Computed values

Q: What does DD-r2SCAN give for the Rh interstitial in monoclinic HfO₂ (P2₁/c) (N↑ − N↓ equivalent to 1 μB at q = +4 and 0 μB at q = +3) (remark: an unsure charge correction; the host also self-traps holes; such values missed their lab check)?
A: The vertical photoionization energy for hole emission from charge state +4 is 1.43 eV.